optB88-vdW//rev-vdW-DF2 run on the reaction Ir(MeCp)* → Ir(cyclo[C(CH2)CHCHCHCH])* + H* on Ir(211) (remark: the same calculation in rev-vdW-DF2 missed its lab check) finished: Ea from the adsorbed reactant = 0.70 eV
r2SCAN+rVV10 run on 5-atom Ir cluster on the TiN(111) surface terminated with a monolayer of NH substituting for the next N layer, lowest-energy geometry found, no chemical reaction with the support (remark: this method missed its lab check; rests on an intact structure that is metastable against reacting with the surface; an idealized termination) finished: binding energy per atom relative to isolated adatoms (positive = bound) = 1.41 eV, dissociation energy for loss of one atom as an isolated adatom = 2.37 eV, formation energy per atom with respect to bulk metal = 3.17 eV, average binding energy per atom of the supported cluster, free-atom reference (positive = bound) = 4.41 eV, energy required to break up into separate 3- and 2-atom clusters on the surface = 3.50 eV